First-principles data

N_O in low-density a-InGaZnO4 (4.75 g/cm³), averaged over sites, Fermi level at E_C, chemical potentials from ½N2 and ½O2 by HSE06 (remark: a learned potential made the glass; not checked against measurements, and a related check on crystals missed; a single hole may be bound too weakly) → defect formation energy, q = 0 4.62 eV
bare RuAl(110), Si atom (in C5H16NSi2; bonded to N and 2 C, and to Ru of the surface) of reacted SiMe3(NHSiMe3) (split into C5H16NSi2 (on Ru) and CH3 (on Ru)), coverage 1.00 per nm² by r²SCAN on r²SCAN+rVV10 geometries (remark: other products may be lower) → ground-state QTAIM charge of Si 2.19 e, final-state Bader charge of Si, including the core-hole charge 1.43 e, core-hole-induced increase in the adsorbate's Bader electron count (overestimates CT) 1.00
a-InGaZnO (In:Ga:Zn = 1:3:6), Ga atom (neighbours O at 1.83, 1.88 and 1.88 Å; H at 1.59 Å; nearest metal Zn at 3.05 Å; 1.59 Å from the defect) at an O vacancy holding one H (charge +1; as H on metal; the missing O was bonded to 2 Ga and 2 Zn; nearest metals Ga at 1.8 Å, Ga at 2.3 Å, Zn at 2.3 Å, Zn at 2.5 Å and Zn at 3.2 Å) by LAK on r²SCAN geometries (remark: such values missed their lab check; a learned potential made the glass) → nuclear quadrupole coupling constant C_Q of ⁷¹Ga -12.0 MHz, asymmetry parameter of the nuclear quadrupole interaction 0.69
bond scission of adsorbed BHCl2 that gives BHCl* and Cl* on molybdenum (321) by optB88-vdW//rev-vdW-DF2 (remark: not checked against measurements) → reaction energy at infinite separation of the adsorbed species -1.29 eV
OSG (SiCOH) with a Si-CH2-Si to Si-O-Si ratio of 1:3 (Si32C16O48H32 cell), reaction Si-O + HCl → Si-Cl + H-O of one molecule with one Si-O bond, single site chosen for a low-energy transition state: bond length 1.63 Å, Si under attack with 2 O and 2 C neighbors, departing O with 2 Si neighbors and a bond angle of 134° by r²SCAN+rVV10 (remark: the glass is a bond-switching model) → calculated Γ-point band gap of the cell before the molecule is introduced 5.43 eV, calculated cell bandgap at the Γ point with the molecule adjacent, prior to reaction 5.49 eV
(benzene)(1,3-cyclohexadiene)ruthenium adsorbed on amorphous Si2N2O with 1.7 NH2, 3.4 OH and 3.4 NH per nm², adsorbed without dissociation, 0.85/nm² by r²SCAN+rVV10 (remark: not checked against measurements; one small patch, and a learned potential made the glass; the surface is metastable, as it has a lower form) → binding energy to the surface (negative if bound) -0.90 eV
RhH(CO)3* → RhH(CO)2* + CO* on Rh(111) by harmonic transition-state theory on RPBE//rev-vdW-DF2 → base-10 logarithm of the forward reaction rate constant in s⁻¹ at 200 °C 10.2, base-10 logarithm of the forward reaction rate constant in s⁻¹ at 300 °C 10.7, base-10 logarithm of the forward reaction rate constant in s⁻¹ at 400 °C 11.0, log10 of the reverse reaction rate per site in s⁻¹ at unit coverages and 300 °C 9.4
interface between fcc Cu(111) and CsCl-type NiAl(110), lower crystal first, 20:9 ratio of surface cells, max. strain 2%, 14° between close-packed directions of adjacent crystals by r²SCAN (remark: an idealized interface) → interplanar distance across the Cu/NiAl interface (Cu lower, NiAl upper) 2.18 Å, minimum Cu–Al distance across the lower Cu/upper NiAl interface 2.37 Å, minimum Cu–Ni distance across the lower Cu/upper NiAl interface 2.36 Å
free-standing β-Ga2O3 (100) slab (C2/m phase) with 6 cation layers, hkl for a 12.2 × 3.0 × 5.8 Å cell, 2×1 in-plane cell, +2 HCl per face per 35 Å² by one-shot HSE06 on r²SCAN+rVV10 orbitals and geometries (remark: this method missed its lab check; sensitive to the arrangement of H; the k-mesh can miss a band edge) → depth of the bulk valence band maximum below the average of the two surface vacuum levels 8.75 eV
Si(100)-(2×1) with Br-saturated dimers (1 Br on each dimer Si), one impact of a neutral 50 eV Ar atom, incident at 75° from the normal, on a line that passes 1.68 Å from Br 2.1 Å above the top and 0.29 Å from Br 2.1 Å above the top, slab at 0 K, depths below the host's highest atom, negative above it by r²SCAN molecular dynamics (remark: one trajectory, not a mean) → distance of the incident particle from the nearest target atom 0.8 fs into the simulation 3.90 Å, distance of the incident particle from the nearest target atom 5 fs into the simulation 3.62 Å, distance of the incident particle from the nearest target atom 9.2 fs into the simulation 3.45 Å, distance of the incident particle from the nearest target atom 13.4 fs into the simulation 3.40 Å, distance of the incident particle from the nearest target atom 17.6 fs into the simulation 3.39 Å, distance of the incident particle from the nearest target atom 21.7 fs into the simulation 2.93 Å
gas-phase dissociative electron attachment e⁻ + Ni(OH)(Me-amd) → Ni(Me-amd)⁻ (rearranged) + OH, Me-amd: N,N'-dimethylacetamidinato by PBE0-D3(BJ)//ωB97X-D3(BJ) (remark: not checked against measurements; lacks the spin-orbit correction) → reaction threshold energy from thermochemistry at 0 K 3.40 eV
Σ9 [1-10] (771)/(-5-57) ATGB in fcc Cu by RPBE (remark: not checked against measurements; a lower structure may exist; may depend on the cell's size) → work of separation 1.90 J m-2
substitutional defect Y_S in an unsupported 2H-MoS2 sheet one monolayer thick by rev-vdW-DF2 (remark: a lower bound, as the guest's own compounds aren't counted; not checked against measurements) → neutral defect formation energy under Mo-rich conditions, with μ_Y referenced to hcp Y 0.02 eV, neutral defect formation energy under S-rich conditions, with μ_Y referenced to hcp Y 1.36 eV
ordered In0.125Al0.875N [#8], cobalt in an interstitial position, ordered alloy by HSE06 (remark: a lower state may be missing; this method missed its lab check on levels) → ZPL (e⁻ capture at q = +2) 3.10 eV, Franck–Condon shift for electron capture at charge +2 0.93 eV, luminescence band maximum for radiative capture of an electron by the defect with charge +2 2.17 eV, full width at half maximum of the emission band at room temperature for electron capture at charge +2 0.63 eV
surface reaction CH2CHCCH2(ads) + O(ads) → CH2CCHCH(ads) + OH(ads) on Ru(10-15) by rev-vdW-DF2 (remark: this method missed its lab check) → E_TS − E_IS, with the reactants adsorbed separately as the initial state 1.50 eV
L12 Al3Sc [Pm-3m], Mg on Al's site by PBEsol (remark: not checked against measurements) → formation energy relative to the unstrained crystal at -1.5% hydrostatic volume strain 49 meV, formation energy relative to the unstrained crystal at +1.5% hydrostatic volume strain -49 meV, change in defect formation energy at -2% biaxial strain in the (001) plane, most favorable orientation 101 meV, change in defect formation energy at +2% biaxial strain in the (001) plane, most favorable orientation -108 meV, formation energy at -1% strain under [100] uniaxial stress relative to the unstrained crystal, energetically most favourable orientation 19 meV, formation energy at +1% strain under [100] uniaxial stress relative to the unstrained crystal, energetically most favourable orientation -22 meV